DFT results

amorphous In-Ga oxide (In:Ga = 1:2), Ga atom (bonded to 4 O; 3.70 Å from the defect) at an O vacancy (charge 0; the missing O was bonded to 3 Ga; nearest metals Ga at 1.4 Å, Ga at 1.6 Å, Ga at 2.3 Å, In at 3.2 Å and In at 3.7 Å) / r2SCAN meta-GGA (remark: not checked against measurements; a learned potential made the glass; includes a lasting rearrangement of the glass; with the core hole its sign may differ) / initial-state Ga 1s binding energy relative to the average for gallium in the defect-free film 0.39 eV / initial-state gallium 1s core-electron binding energy minus that of the same atom without the defect 0.01 eV
In-Ga-O in the amorphous phase (In:Ga at. ratio 1:1), Ga atom (bonded to 5 O; 3.80 Å from the defect) at an O vacancy (charge +2; the missing O was bonded to 1 In and 2 Ga; nearest metals Ga at 1.8 Å, Ga at 2.3 Å, In at 2.5 Å, In at 3.1 Å and In at 3.4 Å) / r2SCAN meta-GGA (remark: not checked against measurements; a learned potential made the glass; without the cell's charged background, about 0.2 eV higher per unit of positive charge; with the core hole its sign may differ) / initial-state Ga 1s binding energy relative to the average for gallium in the defect-free film -0.04 eV / initial-state gallium 1s core-electron binding energy minus that of the same atom without the defect 0.13 eV
Ga-Zn-O in the amorphous phase (Ga:Zn at. ratio 2:1), Ga atom (bonded to 5 O; to 4 O without the defect; 3.68 Å from the defect) at an O vacancy (charge +2; the missing O was bonded to 2 Ga and 1 Zn; nearest metals Ga at 1.9 Å, Ga at 2.1 Å, Zn at 2.5 Å, Ga at 3.4 Å and Ga at 3.5 Å) / r2SCAN meta-GGA (remark: not checked against measurements; a learned potential made the glass; without the cell's charged background, about 0.2 eV higher per unit of positive charge; with the core hole its sign may differ) / initial-state Ga 1s binding energy relative to the average for gallium in the defect-free film 0.23 eV / initial-state gallium 1s core-electron binding energy minus that of the same atom without the defect -0.10 eV
a-InGaZnO (In:Ga:Zn = 3:2:1), Ga atom (bonded to 4 O; to 5 O without the defect; 2.38 Å from the defect) at an O vacancy with two H 2.1 and 4.1 Å away (charge +2; as one H on metal and a hydroxyl; the missing O was bonded to 1 In and 2 Ga; the metals nearest to the vacant site are Ga at 2.4 Å, In at 2.5 Å, Ga at 2.6 Å, In at 3.2 Å and In at 3.3 Å) / r2SCAN meta-GGA (remark: not checked against measurements; a learned potential made the glass; without the cell's charged background, about 0.2 eV higher per unit of positive charge; with the core hole its sign may differ) / initial-state Ga 1s binding energy relative to the average for gallium in the defect-free film 0.28 eV / initial-state gallium 1s core-electron binding energy minus that of the same atom without the defect 0.29 eV
Ga-Zn-O in the amorphous phase (Ga:Zn at. ratio 1:1), Ga atom (bonded to 5 O; 3.70 Å from the defect) at interstitial H (charge +1; as a hydroxyl; nearest metals Zn at 2.3 Å, Zn at 2.4 Å, Zn at 2.4 Å, Zn at 2.6 Å and Ga at 3.6 Å) / r2SCAN meta-GGA (remark: not checked against measurements; a learned potential made the glass; without the cell's charged background, about 0.2 eV higher per unit of positive charge; with the core hole its sign may differ) / initial-state Ga 1s binding energy relative to the average for gallium in the defect-free film -0.07 eV / initial-state gallium 1s core-electron binding energy minus that of the same atom without the defect -0.09 eV
amorphous-phase Ga2O3, Ga atom (bonded to 5 O; 2.87 Å from the defect) at interstitial H (charge -1; as H on metal; nearest metals Ga at 1.6 Å, Ga at 2.0 Å, Ga at 2.7 Å, Ga at 2.9 Å and Ga at 2.9 Å) / r2SCAN meta-GGA (remark: not checked against measurements; a learned potential made the glass; usually not the lowest form at this charge; without the cell's charged background, about 0.2 eV higher per unit of positive charge; with the core hole its sign may differ) / initial-state Ga 1s binding energy relative to the average for gallium in the defect-free film -0.12 eV / initial-state gallium 1s core-electron binding energy minus that of the same atom without the defect -0.09 eV
In-Ga-O in the amorphous phase (In:Ga at. ratio 1:5), Ga atom (bonded to 5 O; 3.46 Å from the defect) at an O vacancy (charge 0; the missing O was bonded to 3 Ga; nearest metals Ga at 1.7 Å, Ga at 2.2 Å, Ga at 2.2 Å, Ga at 3.4 Å and Ga at 3.5 Å) / r2SCAN meta-GGA (remark: not checked against measurements; a learned potential made the glass; includes a lasting rearrangement of the glass; with the core hole its sign may differ) / initial-state Ga 1s binding energy relative to the average for gallium in the defect-free film 0.04 eV / initial-state gallium 1s core-electron binding energy minus that of the same atom without the defect 0.12 eV
amorphous In-Ga-Zn oxide (In:Ga:Zn = 1:3:6), Ga atom (bonded to 4 O; 3.50 Å from the defect) at an O vacancy (charge +2; the missing O was bonded to 1 In and 3 Zn; nearest metals Zn at 2.0 Å, Zn at 2.0 Å, In at 2.4 Å, Zn at 2.5 Å and Zn at 2.9 Å) / r2SCAN meta-GGA (remark: not checked against measurements; a learned potential made the glass; without the cell's charged background, about 0.2 eV higher per unit of positive charge; with the core hole its sign may differ) / initial-state Ga 1s binding energy relative to the average for gallium in the defect-free film -0.10 eV / initial-state gallium 1s core-electron binding energy minus that of the same atom without the defect 0.08 eV
Ga-Zn-O in the amorphous phase (Ga:Zn at. ratio 5:1), Ga atom (bonded to 5 O; 3.52 Å from the defect) at an O vacancy holding one H (charge -1; as H on metal; the missing O was bonded to 2 Ga and 1 Zn; nearest metals Ga at 1.4 Å, Ga at 1.8 Å, Zn at 2.8 Å, Ga at 3.2 Å and Ga at 3.3 Å) / r2SCAN meta-GGA (remark: not checked against measurements; a learned potential made the glass; metals trap two of the electrons; without the cell's charged background, about 0.2 eV higher per unit of positive charge; with the core hole its sign may differ) / initial-state Ga 1s binding energy relative to the average for gallium in the defect-free film -0.31 eV / initial-state gallium 1s core-electron binding energy minus that of the same atom without the defect -0.38 eV
a-InGaZnO (In:Ga:Zn = 1:4:1), Ga atom (with a share of the trapped electrons; neighbours O at 1.90, 1.91 and 1.97 Å; nearest metal In at 2.93 Å; 3.04 Å from the defect) at interstitial H (charge -1; as a hydroxyl; nearest metals Ga at 2.4 Å, In at 2.7 Å, Ga at 3.0 Å, Ga at 3.3 Å and Ga at 3.4 Å) / r2SCAN meta-GGA (remark: not checked against measurements; a learned potential made the glass; metals trap two of the electrons, and in HSE06 such forms are almost never as stable as charge +1; includes a lasting rearrangement of the glass; without the cell's charged background, about 0.2 eV higher per unit of positive charge; with the core hole its sign may differ) / initial-state Ga 1s binding energy relative to the average for gallium in the defect-free film 0.35 eV / initial-state gallium 1s core-electron binding energy minus that of the same atom without the defect 0.44 eV
In-Ga-O in the amorphous phase (In:Ga at. ratio 2:1), Ga atom (with a share of the trapped electrons; neighbours O at 1.86, 1.90, 2.04 and 2.17 Å; nearest metal In at 2.71 Å; 1.86 Å from the defect) at an O vacancy with one H 2.8 Å away (charge -1; as H on metal; the missing O was bonded to 2 In and 2 Ga; the metals nearest to the vacant site are In at 1.8 Å, Ga at 1.9 Å, In at 2.2 Å, Ga at 2.5 Å and Ga at 3.6 Å) / r2SCAN meta-GGA (remark: not checked against measurements; a learned potential made the glass; metals trap two of the electrons, and in HSE06 such forms are almost never as stable as charge +1; includes a lasting rearrangement of the glass; without the cell's charged background, about 0.2 eV higher per unit of positive charge; with the core hole its sign may differ) / initial-state Ga 1s binding energy relative to the average for gallium in the defect-free film 0.07 eV / initial-state gallium 1s core-electron binding energy minus that of the same atom without the defect 0.27 eV
amorphous In-Ga-Zn oxide (In:Ga:Zn = 2:1:3), Ga atom (bonded to 5 O; 3.78 Å from the defect) at interstitial H (charge +1; as a hydroxyl; nearest metals Ga at 2.4 Å, Zn at 2.6 Å, Zn at 2.7 Å, In at 2.7 Å and Ga at 3.0 Å) / r2SCAN meta-GGA (remark: not checked against measurements; a learned potential made the glass; without the cell's charged background, about 0.2 eV higher per unit of positive charge; with the core hole its sign may differ) / initial-state Ga 1s binding energy relative to the average for gallium in the defect-free film -0.15 eV / initial-state gallium 1s core-electron binding energy minus that of the same atom without the defect -0.04 eV
Ga-Zn-O in the amorphous phase (Ga:Zn at. ratio 1:2), Ga atom (bonded to 4 O; 3.89 Å from the defect) at an O vacancy (charge 0; the missing O was bonded to 4 Zn; nearest metals Zn at 1.7 Å, Zn at 1.8 Å, Zn at 2.0 Å, Zn at 3.1 Å and Zn at 3.3 Å) / r2SCAN meta-GGA (remark: not checked against measurements; a learned potential made the glass; with the core hole its sign may differ) / initial-state Ga 1s binding energy relative to the average for gallium in the defect-free film -0.06 eV / initial-state gallium 1s core-electron binding energy minus that of the same atom without the defect -0.16 eV
a-InGaZnO (In:Ga:Zn = 1:1:2), Ga atom (bonded to 4 O; 3.05 Å from the defect) at interstitial H (charge -1; as a hydroxyl; nearest metals Ga at 2.3 Å, Zn at 2.4 Å, In at 3.0 Å, Ga at 3.1 Å and In at 3.1 Å) / r2SCAN meta-GGA (remark: not checked against measurements; a learned potential made the glass; it may ionize in a larger cell; metals trap two of the electrons, and in HSE06 such forms are almost never as stable as charge +1; without the cell's charged background, about 0.2 eV higher per unit of positive charge; with the core hole its sign may differ) / initial-state Ga 1s binding energy relative to the average for gallium in the defect-free film -0.04 eV / initial-state gallium 1s core-electron binding energy minus that of the same atom without the defect -0.20 eV
a-InGaZnO (In:Ga:Zn = 2:1:2), Ga atom (bonded to 4 O; 2.98 Å from the defect) at interstitial H (charge -1; as H on metal; nearest metals Zn at 1.7 Å, Zn at 1.8 Å, In at 3.0 Å, Ga at 3.0 Å and In at 3.2 Å) / r2SCAN meta-GGA (remark: not checked against measurements; a learned potential made the glass; usually not the lowest form at this charge; without the cell's charged background, about 0.2 eV higher per unit of positive charge; with the core hole its sign may differ) / initial-state Ga 1s binding energy relative to the average for gallium in the defect-free film 0.00 eV / initial-state gallium 1s core-electron binding energy minus that of the same atom without the defect 0.13 eV
In-Ga-O in the amorphous phase (In:Ga at. ratio 3:1), Ga atom (bonded to 5 O; 3.72 Å from the defect) at interstitial H (charge +1; as a hydroxyl; nearest metals In at 2.7 Å, In at 2.7 Å, In at 2.8 Å, Ga at 3.1 Å and In at 3.5 Å) / r2SCAN meta-GGA (remark: not checked against measurements; a learned potential made the glass; without the cell's charged background, about 0.2 eV higher per unit of positive charge; with the core hole its sign may differ) / initial-state Ga 1s binding energy relative to the average for gallium in the defect-free film 0.01 eV / initial-state gallium 1s core-electron binding energy minus that of the same atom without the defect 0.03 eV